Relaxed structures from a DFT study of interstitial O in a stack of monoclinic HfO2(010) between TiN(001) electrodes with 7.5 more O per nm²

They can include metastable forms and reference structures, such as a clean host or a free molecule. Learned potentials proposed many of the starting structures, and made any amorphous part.

A periodic cell (Hf56N60O129Ti60), relaxed in r2SCAN:
305
Lattice="10.59 0 0 3.6134 10.0883 0 0.1705 -0.6816 30.7804" pbc="T T T"
Ti 1.58 4.24 0.029
Ti 3.892 5.966 0.046
Ti 12.759 8.481 0.04
Ti 3.297 1.72 0.163
N 10.097 4.83 0.214
N 5.958 5.481 0.241
N 8.293 7.231 0.156
N 9.587 0.368 0.338
N 1.227 2.162 0.318
N 7.58 3.088 0.332
N 3.594 3.85 0.297
N 12.439 6.371 0.262
N 4.266 7.974 0.339
N 10.712 8.884 0.255
N 6.585 9.698 0.347
N 5.308 1.426 0.353
Ti 10.027 4.715 2.133
Ti 8.324 7.22 2.101
Ti 7.697 3.009 2.234
Ti 9.456 0.49 2.293
N 7.396 0.908 2.254
Ti 5.35 1.329 2.332
N 3.268 1.742 2.347
Ti 1.178 2.171 2.309
N 12.099 4.275 2.271
N 8.022 5.138 2.292
Ti 5.984 5.534 2.28
N 3.905 5.944 2.304
Ti 12.412 6.375 2.311
N 12.748 8.463 2.321
Ti 10.663 8.899 2.253
Ti 6.602 9.677 2.324
N 0.931 0.044 2.362
N 9.742 2.607 2.387
N 5.641 3.441 2.385
Ti 3.617 3.855 2.363
N 10.355 6.797 2.375
N 6.3 7.607 2.382
Ti 4.249 8.034 2.363
N 8.642 9.295 2.362
Ti 12.078 4.286 4.427
Ti 12.723 8.461 4.447
Ti 0.906 0.066 4.48
N 9.442 0.486 4.455
Ti 7.389 0.906 4.471
N 5.335 1.324 4.481
Ti 3.282 1.744 4.454
N 1.21 2.173 4.453
Ti 9.732 2.622 4.456
N 7.701 3.019 4.481
Ti 5.668 3.435 4.486
N 3.58 3.851 4.462
N 10.057 4.697 4.45
Ti 8.035 5.106 4.48
N 5.976 5.523 4.467
Ti 3.902 5.949 4.467
N 12.416 6.374 4.465
Ti 10.352 6.791 4.454
N 8.333 7.202 4.485
Ti 6.315 7.612 4.505
N 4.222 8.047 4.471
N 10.69 8.879 4.453
Ti 8.658 9.279 4.481
N 6.592 9.725 4.481
N 12.091 4.29 6.55
N 12.756 8.452 6.54
N 0.919 0.069 6.588
Ti 9.434 0.478 6.595
N 3.252 1.768 6.563
Ti 1.199 2.223 6.615
N 9.748 2.604 6.573
N 5.641 3.437 6.613
Ti 3.552 3.863 6.567
N 8.035 5.101 6.557
Ti 5.978 5.526 6.622
N 3.896 5.953 6.629
Ti 12.409 6.36 6.646
N 10.37 6.755 6.632
Ti 4.185 8.041 6.569
N 8.649 9.29 6.551
Ti 6.619 9.728 6.624
N 7.381 0.902 6.689
Ti 5.315 1.321 6.651
Ti 7.726 3.002 6.682
N 6.293 7.624 6.665
Ti 10.697 8.882 6.703
Ti 10.067 4.679 6.826
Ti 8.363 7.183 6.804
N 9.473 0.374 8.577
N 5.155 1.465 8.595
N 1.213 2.212 8.596
N 3.527 3.928 8.602
N 4.207 8.047 8.64
N 10.851 8.772 8.582
N 6.567 9.736 8.618
N 7.678 3.019 8.678
N 5.951 5.532 8.672
N 12.434 6.402 8.7
N 8.296 7.057 8.72
Ti 0.888 0.087 8.771
N 10.1 4.675 8.782
Ti 5.627 3.421 8.895
Ti 3.904 5.934 8.884
Ti 6.213 7.654 8.912
Ti 7.506 0.843 8.988
Ti 3.141 1.973 9.185
Ti 10.368 6.875 9.298
Ti 12.796 8.383 9.251
Ti 9.695 2.64 9.506
Ti 12.136 4.183 9.475
Ti 7.978 5.105 9.575
Ti 8.296 9.849 9.677
O 6.436 0.287 10.393
O 1.047 0.387 10.519
O 8.635 1.313 10.586
O 2.719 3.065 10.702
O 5.55 3.312 10.672
O 3.734 0.85 10.792
O 10.886 3.108 10.829
O 3.912 5.887 10.819
O 11.301 7.83 10.812
O 6.031 7.937 10.822
O 9.312 6.195 10.874
O 8.613 3.755 10.979
O 11.954 5.323 11.015
O 13.628 8.425 11.011
O 6.889 5.524 11.061
O 8.51 8.616 11.086
Hf 4.789 9.124 11.932
Hf 10.259 4.741 11.997
Hf 5.147 4.784 11.981
Hf 10.227 9.169 12.026
Hf 12.852 6.83 12.132
Hf 7.571 7.069 12.191
Hf 2.994 1.951 12.389
Hf 8.313 2.135 12.365
O 6.728 0.96 12.829
O 1.465 0.779 13.05
O 4.451 3.26 13.267
O 11.368 5.91 13.327
O 6.089 5.993 13.305
O 9.753 3.3 13.432
O 3.48 5.684 13.424
O 8.975 8.22 13.441
O 11.615 8.398 13.41
O 6.326 8.452 13.411
O 1.845 3.232 13.525
O 7.081 3.359 13.506
O 8.743 5.718 13.467
O 3.643 8.229 13.45
O 9.332 0.843 13.648
O 4.128 0.816 13.734
Hf 11.02 1.936 14.433
Hf 5.738 1.986 14.394
Hf 4.915 7.017 14.552
Hf 10.222 6.997 14.558
Hf 3.064 4.213 14.884
Hf 8.376 4.223 14.924
Hf 7.579 9.253 14.902
Hf 12.871 9.264 14.885
O 6.255 -0.033 15.056
O 0.361 0.221 15.566
O 4.731 5.32 15.662
O 10.01 5.325 15.713
O 4.278 2.877 15.944
O 1.632 2.833 16
O 6.945 2.811 15.988
O 9.597 2.835 16.005
O 3.499 7.876 16.048
O 6.161 7.9 15.966
O 11.481 7.871 15.982
O 5.326 0.471 16.091
O 8.8 7.917 16.057
O 2.92 0.271 16.303
O 7.397 5.338 16.29
O 12.702 5.324 16.278
O 8.411 0.222 16.448
Hf 5.732 4.225 17.047
Hf 11.032 4.215 17.065
Hf 4.904 9.283 17.059
Hf 10.3 9.253 17.126
Hf 3.033 1.962 17.468
Hf 8.369 1.964 17.518
Hf 7.525 7.008 17.511
Hf 12.827 6.987 17.505
O 1.333 0.899 18.188
O 5.818 5.936 18.203
O 11.129 5.927 18.223
O 6.72 0.87 18.274
O 4.484 3.331 18.506
O 9.781 3.343 18.541
O 1.841 3.347 18.614
O 7.127 3.361 18.609
O 3.655 8.384 18.567
O 6.312 8.396 18.594
O 8.972 8.381 18.567
O 11.607 8.382 18.612
O 3.999 0.886 18.927
O 3.183 5.917 18.937
O 8.465 5.925 18.941
O 9.302 0.902 18.996
Hf 5.706 1.957 19.645
Hf 4.883 7.002 19.649
Hf 11.004 1.955 19.662
Hf 10.175 6.99 19.666
Hf 3.115 4.214 20.084
Hf 8.399 4.214 20.09
Hf 7.585 9.268 20.078
Hf 12.885 9.267 20.1
O 0.399 0.23 20.782
O 5.67 0.245 20.788
O 4.82 5.293 20.797
O 10.105 5.288 20.806
O 1.684 2.827 21.135
O 6.972 2.831 21.131
O 6.156 7.869 21.114
O 11.448 7.867 21.128
O 4.327 2.83 21.176
O 9.621 2.824 21.181
O 3.512 7.879 21.227
O 8.803 7.881 21.205
O 3.032 0.233 21.545
O 7.457 5.293 21.526
O 12.76 5.288 21.52
O 8.327 0.23 21.56
Hf 5.765 4.223 22.232
Hf 11.059 4.209 22.227
Hf 4.942 9.254 22.254
Hf 10.227 9.266 22.251
Hf 3.067 1.939 22.663
Hf 8.354 1.94 22.677
Hf 7.544 7.013 22.67
Hf 12.838 6.996 22.681
O 1.348 0.877 23.383
O 6.636 0.88 23.404
O 5.887 5.891 23.471
O 11.189 5.873 23.45
O 4.495 3.343 23.686
O 9.785 3.341 23.676
O 6.339 8.396 23.729
O 8.98 8.394 23.74
O 1.834 3.315 23.762
O 7.12 3.319 23.766
O 3.686 8.393 23.782
O 11.627 8.378 23.755
O 8.576 5.915 24.02
O 3.992 0.906 24.145
O 9.271 0.883 24.14
O 3.267 5.918 24.056
Hf 10.978 1.952 24.83
Hf 4.918 7.024 24.846
Hf 10.215 6.998 24.816
Hf 5.684 1.964 24.861
Hf 3.06 4.217 25.17
Hf 8.334 4.255 25.171
Hf 7.546 9.289 25.302
Hf 12.86 9.259 25.315
O 5.562 0.312 26.115
O 10.835 0.327 26.052
O 9.543 2.944 26.226
O 11.501 7.874 26.248
O 6.148 7.992 26.21
O 1.628 2.792 26.333
O 6.902 2.871 26.332
O 4.304 3.001 26.279
O 4.501 5.543 26.293
O 9.826 5.486 26.265
O 8.832 7.93 26.299
O 12.47 5.248 26.4
O 7.2 5.341 26.406
O 3.551 7.962 26.453
O 8.151 0.278 26.69
O 2.886 0.369 26.665
Hf 10.259 9.111 27.333
Hf 4.994 9.276 27.352
Hf 10.985 4.153 27.522
Hf 5.707 4.406 27.594
Hf 8.311 2.066 27.675
Hf 2.814 6.452 27.729
Hf 8.3 6.5 27.742
Hf 3.171 2.106 27.791
O 10.028 2.62 28.614
O 11.665 5.693 28.649
O 4.93 2.803 28.712
O 6.599 5.917 28.715
O 9.953 7.482 28.744
O 0.619 0.295 28.941
O 1.928 3.285 28.909
O 7.256 3.4 28.913
O 9.241 5.038 28.854
O 4.047 5.343 28.896
O 7.674 8.128 28.901
O 13.003 7.918 29.042
O 5.25 8.173 29.045
O 6.315 -0.167 29.117
O 3.306 0.743 29.196
O 8.525 0.786 29.236
Ti 10.237 1.391 30.035
Ti 10.58 6.123 30.138
Ti 6.424 7.065 30.25
Ti 8.882 8.599 30.217
Ti 8.197 4.338 30.425
Ti 5.767 2.825 30.462
Ti 4.813 9.276 30.555
Ti 7.473 0.29 30.696

A periodic cell (Hf56N60O129Ti60), relaxed in r2SCAN:
305
Lattice="10.59 0 0 3.6134 10.0883 0 0.1705 -0.6816 30.7804" pbc="T T T"
Ti 1.568 4.243 0
Ti 3.871 5.97 0.02
Ti 12.741 8.483 0.035
Ti 3.287 1.732 0.153
N 10.085 4.849 0.215
N 5.943 5.495 0.234
N 8.267 7.236 0.154
N 9.586 0.361 0.338
N 1.213 2.175 0.319
N 7.554 3.096 0.336
N 3.578 3.858 0.298
N 12.428 6.373 0.266
N 4.256 7.974 0.339
N 10.7 8.888 0.257
N 6.568 9.703 0.346
N 5.293 1.442 0.353
Ti 10.015 4.722 2.123
Ti 8.31 7.225 2.096
Ti 7.682 3.017 2.227
Ti 9.444 0.491 2.282
N 7.383 0.914 2.254
Ti 5.334 1.337 2.331
N 3.254 1.748 2.349
Ti 1.166 2.176 2.299
N 12.083 4.279 2.279
N 8.008 5.143 2.292
Ti 5.968 5.537 2.274
N 3.892 5.947 2.308
Ti 12.401 6.38 2.307
N 12.735 8.465 2.32
Ti 10.651 8.902 2.252
Ti 6.589 9.684 2.313
N 0.918 0.05 2.367
N 9.729 2.612 2.39
N 5.625 3.45 2.388
Ti 3.603 3.865 2.362
N 10.34 6.803 2.382
N 6.287 7.612 2.385
Ti 4.23 8.035 2.361
N 8.628 9.301 2.362
Ti 12.065 4.297 4.436
N 10.044 4.702 4.449
Ti 12.708 8.461 4.449
Ti 0.892 0.067 4.477
N 9.428 0.49 4.455
Ti 7.374 0.913 4.467
N 5.324 1.328 4.481
Ti 3.269 1.747 4.457
N 1.197 2.177 4.454
Ti 9.72 2.628 4.457
N 7.689 3.024 4.484
Ti 5.655 3.438 4.485
N 3.567 3.856 4.466
Ti 8.025 5.113 4.482
N 5.962 5.529 4.473
Ti 3.887 5.952 4.461
N 12.402 6.376 4.468
Ti 10.341 6.791 4.454
N 8.32 7.206 4.482
Ti 6.303 7.613 4.494
N 4.211 8.048 4.474
N 10.676 8.885 4.455
Ti 8.648 9.282 4.48
N 6.577 9.727 4.482
N 12.08 4.292 6.546
N 12.739 8.454 6.542
N 0.906 0.068 6.574
Ti 9.415 0.479 6.613
N 3.245 1.767 6.57
Ti 1.19 2.225 6.63
N 9.736 2.608 6.578
N 5.63 3.443 6.616
Ti 3.544 3.873 6.588
N 8.023 5.109 6.557
Ti 5.965 5.528 6.645
N 3.884 5.955 6.62
N 10.355 6.764 6.642
N 6.283 7.623 6.645
Ti 4.172 8.031 6.577
N 8.633 9.296 6.552
Ti 6.609 9.725 6.634
N 7.368 0.907 6.678
Ti 5.306 1.33 6.659
Ti 7.712 3.011 6.696
Ti 12.4 6.368 6.677
Ti 10.683 8.885 6.713
Ti 8.344 7.188 6.832
Ti 10.058 4.685 6.854
N 9.449 0.356 8.568
N 5.178 1.454 8.605
N 1.216 2.194 8.586
N 3.528 3.928 8.609
N 4.204 8.038 8.634
N 10.804 8.804 8.601
N 6.557 9.722 8.617
N 7.658 3.03 8.68
N 5.935 5.537 8.675
N 12.432 6.417 8.702
N 8.274 7.09 8.734
Ti 0.87 0.085 8.777
N 10.106 4.674 8.781
Ti 5.62 3.42 8.933
Ti 7.466 0.854 9.033
Ti 3.918 5.932 8.963
Ti 6.2 7.687 8.989
Ti 3.139 1.935 9.185
Ti 10.355 6.887 9.313
Ti 12.78 8.383 9.291
Ti 9.683 2.65 9.506
Ti 12.142 4.182 9.535
Ti 7.969 5.115 9.657
Ti 8.332 9.797 9.708
O 6.421 0.305 10.463
O 0.958 0.362 10.491
O 8.605 1.347 10.559
O 2.717 3.013 10.683
O 5.544 3.333 10.701
O 3.737 0.818 10.763
O 10.882 3.122 10.807
O 3.963 5.867 10.82
O 11.291 7.817 10.809
O 6.009 7.975 10.824
O 9.327 6.185 10.851
O 8.611 3.766 10.976
O 11.989 5.313 11.026
O 13.608 8.42 10.99
O 6.893 5.572 11.097
O 8.516 8.592 11.121
Hf 10.275 4.756 12.018
Hf 4.78 9.163 11.993
Hf 5.166 4.784 12.097
Hf 10.246 9.144 12.092
Hf 12.859 6.876 12.233
Hf 7.57 7.09 12.302
Hf 3.178 1.968 12.414
Hf 8.347 2.116 12.404
O 1.596 0.84 12.916
O 6.81 0.857 12.966
O 11.371 5.897 13.34
O 4.568 3.248 13.356
O 9.797 3.314 13.403
O 3.506 5.635 13.404
O 6.118 5.987 13.379
O 3.639 8.163 13.385
O 6.308 8.448 13.395
O 11.655 8.355 13.415
O 9.5 0.825 13.466
O 1.95 3.237 13.494
O 8.759 5.743 13.454
O 9.009 8.288 13.524
O 7.168 3.289 13.561
O 4.203 0.778 13.725
Hf 11.125 1.959 14.347
Hf 5.888 1.793 14.598
Hf 4.877 7.033 14.622
Hf 10.232 6.99 14.599
Hf 3.13 4.177 14.934
Hf 12.854 9.435 14.948
Hf 8.378 4.216 14.973
Hf 7.46 9.29 14.998
O 0.601 0.115 15.207
O 7.678 0.561 15.579
O 4.732 5.311 15.688
O 10.013 5.314 15.716
O 5.321 0.295 15.89
O 9.658 2.789 15.922
O 1.681 2.831 15.974
O 4.335 2.83 16.007
O 3.436 7.822 15.994
O 6.077 7.928 16.011
O 8.736 7.871 16.032
O 11.411 7.972 16.007
O 6.991 2.92 16.062
O 12.696 5.339 16.259
O 7.385 5.392 16.282
O 2.853 0.281 16.382
O 9.546 -0.006 16.947
Hf 10.137 9.265 17.041
Hf 4.676 9.403 17.046
Hf 5.761 4.223 17.095
Hf 11.056 4.198 17.06
Hf 8.481 1.694 17.337
Hf 3.045 1.958 17.499
Hf 7.457 7.032 17.526
Hf 12.79 7.028 17.505
O 6.728 0.856 18.148
O 1.271 0.966 18.201
O 5.809 5.938 18.237
O 11.105 5.932 18.192
O 4.483 3.335 18.544
O 9.782 3.329 18.487
O 8.913 8.393 18.538
O 1.845 3.373 18.614
O 7.099 3.354 18.639
O 3.618 8.352 18.61
O 6.253 8.421 18.633
O 11.553 8.386 18.642
O 4.013 0.889 18.943
O 3.16 5.919 18.931
O 8.446 5.936 18.942
O 9.159 1.022 19.207
Hf 5.757 1.949 19.606
Hf 4.862 7.02 19.65
Hf 10.158 6.995 19.638
Hf 10.96 1.984 19.688
Hf 8.396 4.182 20.024
Hf 3.122 4.224 20.072
Hf 7.568 9.266 20.063
Hf 12.85 9.284 20.081
O 5.723 0.221 20.74
O 0.412 0.224 20.76
O 4.808 5.302 20.813
O 10.126 5.287 20.773
O 1.685 2.835 21.144
O 6.982 2.799 21.147
O 6.144 7.862 21.139
O 11.431 7.855 21.148
O 4.346 2.818 21.176
O 9.624 2.857 21.216
O 3.501 7.891 21.248
O 8.788 7.881 21.196
O 7.463 5.269 21.514
O 12.764 5.289 21.541
O 3.047 0.228 21.56
O 8.359 0.185 21.65
Hf 5.768 4.213 22.202
Hf 11.05 4.23 22.213
Hf 4.929 9.259 22.237
Hf 10.219 9.263 22.237
Hf 3.065 1.949 22.639
Hf 7.532 6.998 22.639
Hf 8.35 1.939 22.665
Hf 12.826 7.01 22.663
O 1.334 0.883 23.374
O 6.613 0.882 23.397
O 5.887 5.877 23.472
O 11.182 5.874 23.462
O 4.49 3.351 23.687
O 9.785 3.35 23.696
O 6.334 8.388 23.733
O 8.971 8.395 23.74
O 1.829 3.314 23.772
O 7.114 3.312 23.778
O 3.683 8.408 23.795
O 11.616 8.376 23.783
O 8.577 5.92 24.023
O 3.264 5.935 24.065
O 3.976 0.918 24.155
O 9.253 0.903 24.178
Hf 10.978 1.949 24.814
Hf 5.678 1.96 24.838
Hf 4.923 7.028 24.822
Hf 10.215 7.007 24.806
Hf 3.061 4.227 25.137
Hf 8.338 4.254 25.141
Hf 7.55 9.282 25.273
Hf 12.863 9.26 25.307
O 5.569 0.31 26.108
O 10.844 0.327 26.056
O 9.535 2.955 26.242
O 6.156 7.986 26.212
O 1.616 2.782 26.348
O 6.883 2.867 26.345
O 4.298 3.022 26.286
O 9.818 5.496 26.28
O 4.492 5.56 26.306
O 8.832 7.934 26.3
O 11.507 7.868 26.272
O 12.461 5.236 26.396
O 7.193 5.331 26.395
O 3.553 7.968 26.459
O 8.155 0.278 26.709
O 2.896 0.367 26.663
Hf 10.257 9.114 27.323
Hf 5.004 9.27 27.33
Hf 10.973 4.15 27.494
Hf 5.699 4.388 27.55
Hf 8.3 2.072 27.662
Hf 2.801 6.459 27.696
Hf 8.284 6.497 27.712
Hf 3.161 2.104 27.764
O 10.015 2.629 28.628
O 11.65 5.686 28.647
O 4.917 2.806 28.714
O 6.579 5.913 28.7
O 9.933 7.479 28.747
O 0.616 0.286 28.935
O 1.921 3.28 28.914
O 7.243 3.403 28.92
O 9.219 5.045 28.858
O 4.016 5.352 28.903
O 7.657 8.122 28.895
O 12.984 7.909 29.045
O 5.24 8.171 29.045
O 6.303 -0.176 29.123
O 3.292 0.751 29.197
O 8.509 0.799 29.249
Ti 10.236 1.375 30.003
Ti 10.565 6.124 30.108
Ti 6.414 7.032 30.229
Ti 8.86 8.592 30.2
Ti 5.758 2.84 30.446
Ti 8.19 4.342 30.416
Ti 4.814 9.256 30.546
Ti 7.45 0.295 30.693

A periodic cell (Hf56N60O129Ti60), relaxed in r2SCAN:
305
Lattice="10.59 0 0 3.6134 10.0883 0 0.1705 -0.6816 30.7804" pbc="T T T"
Ti 1.571 4.232 0.01
Ti 3.877 5.954 0.027
Ti 12.747 8.468 0.035
Ti 3.289 1.713 0.15
N 8.276 7.22 0.147
N 10.088 4.822 0.208
N 5.948 5.471 0.23
N 9.576 0.355 0.334
N 5.296 1.417 0.35
N 1.217 2.154 0.314
N 7.567 3.072 0.327
N 3.584 3.838 0.291
N 12.43 6.356 0.257
N 4.258 7.961 0.331
N 10.704 8.868 0.251
N 6.569 9.69 0.341
Ti 10.016 4.7 2.122
Ti 8.315 7.205 2.093
Ti 7.685 2.995 2.224
Ti 10.654 8.882 2.247
Ti 9.445 0.471 2.286
N 7.385 0.892 2.252
Ti 5.341 1.312 2.324
N 3.257 1.726 2.343
Ti 1.165 2.155 2.292
N 12.087 4.258 2.268
N 8.011 5.122 2.281
Ti 5.972 5.514 2.26
N 3.896 5.927 2.294
Ti 12.403 6.36 2.306
N 12.739 8.445 2.312
Ti 6.592 9.668 2.309
N 0.92 0.03 2.357
N 9.733 2.59 2.383
N 5.63 3.428 2.378
Ti 3.607 3.84 2.356
N 10.344 6.781 2.371
N 6.289 7.592 2.37
Ti 4.235 8.016 2.35
N 8.632 9.28 2.355
Ti 3.271 1.723 4.45
N 1.199 2.153 4.446
Ti 12.068 4.272 4.423
N 10.045 4.678 4.442
Ti 3.893 5.931 4.447
Ti 10.338 6.769 4.449
Ti 12.713 8.435 4.44
N 10.679 8.861 4.447
Ti 0.898 0.043 4.471
N 9.431 0.466 4.45
Ti 7.378 0.892 4.468
N 5.324 1.305 4.479
Ti 9.72 2.606 4.452
N 7.691 3.001 4.478
Ti 5.657 3.411 4.478
N 3.57 3.833 4.456
Ti 8.023 5.092 4.474
N 5.965 5.508 4.463
N 12.405 6.352 4.459
N 8.322 7.184 4.462
Ti 6.312 7.591 4.475
N 4.217 8.025 4.467
Ti 8.647 9.263 4.477
N 6.581 9.701 4.479
N 12.08 4.266 6.532
N 8.021 5.086 6.543
N 12.759 8.42 6.516
N 0.909 0.043 6.582
Ti 9.437 0.448 6.593
N 3.237 1.743 6.551
Ti 1.191 2.199 6.63
N 9.737 2.581 6.56
N 5.63 3.424 6.606
Ti 3.543 3.85 6.564
N 3.888 5.932 6.608
Ti 12.411 6.334 6.644
N 10.353 6.729 6.627
N 6.286 7.596 6.611
Ti 4.183 8.004 6.574
N 8.633 9.269 6.557
Ti 6.598 9.689 6.634
N 7.371 0.881 6.685
Ti 5.294 1.307 6.665
Ti 7.713 2.991 6.69
Ti 5.963 5.516 6.651
Ti 10.69 8.848 6.701
Ti 10.059 4.66 6.829
Ti 8.332 7.165 6.861
N 10.899 8.707 8.538
N 9.464 0.319 8.565
N 5.107 1.475 8.586
N 1.205 2.188 8.586
N 3.513 3.914 8.597
N 4.21 8.011 8.647
N 6.529 9.672 8.628
N 7.658 3.014 8.67
N 5.916 5.519 8.663
N 12.441 6.353 8.697
N 8.281 7.033 8.731
Ti 0.871 0.067 8.806
N 10.109 4.645 8.778
Ti 5.617 3.409 8.915
Ti 7.521 0.827 8.962
Ti 3.902 5.896 8.951
Ti 6.149 7.665 9.14
Ti 3.111 1.977 9.196
Ti 10.375 6.831 9.286
Ti 12.785 8.342 9.286
Ti 12.12 4.201 9.521
Ti 9.677 2.641 9.554
Ti 7.997 5.087 9.671
Ti 8.256 9.823 9.68
O 6.422 0.144 10.255
O 0.992 0.419 10.522
O 8.567 1.329 10.544
O 2.695 3.036 10.692
O 5.516 3.349 10.681
O 3.748 0.855 10.771
O 10.87 3.107 10.842
O 3.941 5.848 10.818
O 9.347 6.157 10.842
O 11.291 7.786 10.769
O 5.888 8.023 10.915
O 8.605 3.745 10.995
O 11.962 5.304 11.034
O 13.587 8.428 11.006
O 6.885 5.631 11.068
O 8.434 8.578 11.082
Hf 10.256 4.742 12.043
Hf 10.19 9.132 11.986
Hf 5.202 4.796 12.083
Hf 4.616 9.336 12.123
Hf 12.865 6.857 12.201
Hf 7.515 7.128 12.319
Hf 3.228 2.007 12.416
Hf 8.397 1.966 12.466
O 6.593 0.946 12.567
O 9.942 0.597 13.014
O 1.787 0.837 13.129
O 11.376 5.934 13.331
O 11.6 8.434 13.342
O 4.578 3.281 13.352
O 7.165 3.388 13.434
O 3.529 5.65 13.403
O 8.761 5.735 13.439
O 6.119 6.007 13.391
O 1.96 3.28 13.482
O 9.807 3.259 13.465
O 3.575 8.156 13.472
O 8.975 8.279 13.484
O 6.281 8.478 13.46
O 4.273 0.816 13.732
O 8.065 1.151 14.422
Hf 5.994 1.843 14.405
Hf 11.167 1.974 14.35
Hf 10.22 7.008 14.585
Hf 4.883 7.055 14.616
Hf 12.755 9.55 14.777
Hf 3.148 4.19 14.924
Hf 8.385 4.182 14.93
Hf 7.61 9.31 14.944
O 0.362 0.276 15.483
O 5.771 0.196 15.628
O 4.739 5.338 15.697
O 10.025 5.319 15.681
O 11.452 7.937 15.935
O 4.347 2.844 16.012
O 1.697 2.851 15.965
O 6.985 2.889 16.035
O 9.65 2.856 16.047
O 6.15 7.937 15.999
O 3.517 7.92 16.069
O 8.785 7.876 16.063
O 12.718 5.349 16.261
O 7.412 5.361 16.286
O 3.012 0.291 16.352
O 8.495 0.116 16.657
Hf 4.872 9.32 17.04
Hf 5.754 4.231 17.063
Hf 11.051 4.227 17.051
Hf 10.265 9.274 17.131
Hf 3.063 1.994 17.487
Hf 8.381 1.961 17.498
Hf 7.511 7.017 17.51
Hf 12.819 7.049 17.462
O 1.282 0.956 18.134
O 6.612 0.938 18.174
O 5.821 5.953 18.22
O 11.103 5.956 18.18
O 4.488 3.369 18.545
O 1.848 3.38 18.608
O 7.133 3.371 18.638
O 9.79 3.37 18.555
O 3.65 8.439 18.571
O 6.289 8.432 18.602
O 8.954 8.405 18.577
O 11.602 8.372 18.658
O 3.164 5.968 18.93
O 3.96 0.925 18.983
O 8.46 5.947 18.959
O 9.236 0.968 19.087
Hf 4.874 7.035 19.633
Hf 5.707 1.981 19.651
Hf 10.999 1.977 19.658
Hf 10.181 6.999 19.653
Hf 8.41 4.224 20.081
Hf 3.119 4.254 20.069
Hf 7.582 9.277 20.072
Hf 12.88 9.283 20.096
O 0.424 0.241 20.762
O 5.698 0.251 20.768
O 4.819 5.325 20.799
O 10.124 5.302 20.803
O 1.69 2.846 21.131
O 6.976 2.838 21.148
O 6.157 7.881 21.118
O 9.63 2.845 21.204
O 4.331 2.857 21.187
O 3.512 7.901 21.235
O 8.804 7.897 21.213
O 11.445 7.874 21.154
O 7.464 5.3 21.535
O 12.765 5.305 21.533
O 3.053 0.236 21.572
O 8.345 0.226 21.6
Hf 5.764 4.243 22.22
Hf 11.062 4.224 22.223
Hf 4.942 9.27 22.244
Hf 10.226 9.276 22.245
Hf 3.068 1.958 22.651
Hf 8.354 1.954 22.671
Hf 7.543 7.026 22.658
Hf 12.834 7.017 22.673
O 1.339 0.894 23.375
O 6.628 0.893 23.404
O 5.888 5.902 23.475
O 11.191 5.882 23.461
O 4.497 3.361 23.693
O 9.787 3.358 23.69
O 6.337 8.406 23.733
O 8.979 8.409 23.748
O 1.834 3.325 23.767
O 7.117 3.329 23.775
O 3.687 8.412 23.788
O 11.623 8.389 23.774
O 8.579 5.932 24.025
O 3.269 5.938 24.063
O 3.984 0.928 24.155
O 9.264 0.904 24.159
Hf 5.684 1.971 24.848
Hf 10.979 1.958 24.821
Hf 4.921 7.039 24.835
Hf 10.219 7.011 24.811
Hf 3.064 4.233 25.151
Hf 8.339 4.265 25.153
Hf 7.552 9.296 25.287
Hf 12.864 9.268 25.31
O 5.565 0.32 26.116
O 10.841 0.336 26.056
O 9.54 2.958 26.234
O 6.157 7.997 26.212
O 1.624 2.793 26.34
O 6.893 2.876 26.339
O 4.303 3.025 26.287
O 9.822 5.499 26.274
O 4.496 5.562 26.302
O 8.833 7.939 26.302
O 11.508 7.876 26.264
O 12.463 5.247 26.396
O 7.194 5.341 26.397
O 3.554 7.973 26.456
O 8.149 0.285 26.691
O 2.889 0.378 26.66
Hf 10.259 9.116 27.324
Hf 5.001 9.279 27.34
Hf 10.979 4.153 27.504
Hf 5.703 4.395 27.565
Hf 8.307 2.071 27.662
Hf 2.811 6.458 27.707
Hf 8.292 6.5 27.723
Hf 3.167 2.109 27.774
O 10.024 2.619 28.618
O 11.658 5.691 28.644
O 4.928 2.798 28.71
O 6.589 5.912 28.705
O 9.941 7.478 28.743
O 9.23 5.037 28.85
O 0.611 0.283 28.939
O 1.923 3.28 28.91
O 7.252 3.398 28.916
O 4.028 5.339 28.894
O 7.663 8.122 28.896
O 12.994 7.91 29.043
O 5.242 8.168 29.04
O 6.311 -0.179 29.121
O 3.294 0.742 29.188
O 8.518 0.785 29.231
Ti 10.229 1.38 30.017
Ti 10.57 6.117 30.116
Ti 6.416 7.041 30.232
Ti 8.872 8.586 30.206
Ti 5.764 2.82 30.447
Ti 8.198 4.332 30.414
Ti 4.805 9.256 30.545
Ti 7.468 0.28 30.686
